Simulation summary

| crystal | system | functional | assigned motion's contribution to the vibrational band [%] |
|---|---|---|---|
| hydroxylated α-cristobalite SiO2(101) (single silanols, 4.9 OH/nm²) | band of the torsion of OH bonded to Si (one mode per cell) at the reacting site before the step Hf-O-H* + TiCl4 → Hf-O-TiCl3* + HCl (earlier: HfCl4 binds at O-H and loses Cl as HCl, then H2O replaces the grafted group's Cl with OH, releasing HCl (three times)), 1.6 nm² cell | r2SCAN+rVV10 | 76 |